Simulation summary

formula & space group & case & theory & remark & result & observed \\
\hline
V4Cr & R-3m & (10-11) surface, 10.3 Å film & HSEsol & doubtful: it includes the strain energy of another functional's geometry & γ$_{surf}$ 3.20 J/m^2 & - \\
c-BP & - & Cu substituting for B, 3.7% Cu & DSH & doubtful: the moment doesn't fit the electron count, so bands are partly filled on this k-mesh & computed width of the largest electronic gap close to E$_{F}$ 0.747 eV; computed HOMO-LUMO energy gap ΔE$_{HL}$ 0.000 eV; total magnetization of the cell 0.750 μ_B; largest on-site spin moment 0.132 μ_B & undoped BP (zinc blende, F-43m): band gap = 2.0 eV \\
Cu$_{3}$NiAl$_{4}$ & P4/mmm, #123 & - & DFT (r2SCAN) & - & near-Fermi-level density of states (DOS, window half-width ≈ 0.4 eV) 0.215 states/eV per atom & - \\
(10$\bar{1}$0)-oriented Y$_{3}$Au$_{2}$Ag$_{3}$ surface & P$\bar{6}$2m, #189 & 12.8 Å thick layer & DFT (PBEsol) & - & γ$_{surf}$ 1.47 J/m^2 & - \\